Computed values

Formula; Symmetry; Method; Remark; Theoretical smallest direct band-gap energy Eg,dir [eV]
BaCrF4; C2/m; r²SCAN+U; -; 3.63
K2PtBr6; I4/m; HSE06; -; 2.37
Sm2V2O3S2; I4/mmm; r2SCAN; 4f levels left out; 0.88
Rb2K2Al3F13; P2/m, No. 10; r²SCAN+rVV10; -; 7.71